Compound	Case	Method	Remark	Result
hydroxylated m-HfO2(-111) with terminal and bridging OH coverages of 2.3 and 2.3 nm⁻²	surface Hf atom (bonded to 6 O, and to O of the adsorbate; 1.8 Å below the adsorbate-free surface's top heavy atom) beside intact adsorbed HCOOH, adsorbed at an areal density of 0.76/nm²	HSE06 ΔSCF on r²SCAN+rVV10 geometries	its lab check passed, but had no case like this; at best metastable, as a reacted form is lower; less sure for a transition metal in a compound	hafnium 4f7/2 core-electron binding energy shift (ΔCEBE) from the same level in the substrate 0.25 eV
(101) surface of α-cristobalite SiO2 with a single-silanol density of 4.9 nm⁻²	Hf atom (in C9H17HfN2; bonded to 2 N and 5 C, and to O of the surface) of the adsorbed product of the step O-H* + HfCp(NMe2)3 → O-Hf(C5H5)(NMe2)2* + HNMe2, adsorbed at an areal density of 0.61/nm²	HSE06 ΔSCF on r²SCAN+rVV10 geometries	not checked against measurements; the product may have lower forms; less sure for a transition metal in a compound	shift in Hf 4f7/2 binding energy from that of Hf bound to 3 N and 5 C in tris(dimethylamido)cyclopentadienylhafnium vapour 0.89 eV